First-principles data

Compound, Case, Functional, Remark, Binding energy (positive if bound) relative to interstitial H 4.3 Å into the amorphous Si3N4 (Fermi level at the VBM of Si) [eV], Binding energy (positive if bound) relative to interstitial H 4.3 Å into the amorphous Si3N4 (Fermi level at mid-gap of Si) [eV], Binding energy (positive if bound) relative to interstitial H 4.3 Å into the amorphous Si3N4 (Fermi level at the CBM of Si) [eV]
an N dangling bond (backed by two Si) with added H near the interface of Si3N4 on Si(001), 0.4 Å into the amorphous Si3N4 from interface 1, DFT-r2SCAN, one site in one model; the defect moves or rebonds away from this site; a lower structure may be missing; not checked against measurements, 0.65, 0.99, 0.99